crystal  space group  case  method  vacuum work function [eV]
Ta2MoCo  Fm-3m  (110) surface, 6.7 Å film  DFT-LDA  4.55